First-principles data

[PBEsol] HfZrFe4 [P-3m1]: net magnetic moment μ = 0.93 μB per atom
[HSE06] GaBa2O3Br [P4/nmm, no. 129]: calculated bandgap energy = 3.32 eV